First-principles data

Ga$_{2}$Cr$_{2}$Se$_{5}$S in Cm, monoclinic
functional: rev-vdW-DF2
volume: 22 Å³ per atom

PtSn$_{3}$S$_{8}$ in R$\bar{3}$m, rhombohedral
functional: HSE06+D3
volume: 23 Å³ per atom